First-principles data

Compound & Symmetry & System & Theory & Density of states within about 0.4 eV of the Fermi level [states/eV per atom] \\
\hline
Ag$_{2}$Ge$_{3}$Pd$_{2}$Sr$_{2}$Zn & P2 & (2,2) superlattice & HSE06 & 0.362 \\
ordered ZrIn$_{0.5}$Al$_{0.5}$ & Cmmm & - & r2SCAN+rVV10 & 0.643 \\
ordered Ta$_{0.25}$Nb$_{0.75}$Ni & I4mm & - & N12 & 0.703 \\
CuHf$_{4}$Pd & Cmmm & - & r²SCAN & 0.599 \\
B$_{2}$TiV & P2$_{1}$/m & (4,4) superlattice & LDA & 0.460 \\
CoCr$_{4}$Rh & F$\bar{4}$3m & (1,1) superlattice & AM05 & 1.004 \\
TaMo2 & Fd-3m & - & r²SCAN & 0.899 \\
IrPtRh$_{6}$ & P4/nmm & (2,2) superlattice & r²SCAN & 1.358 \\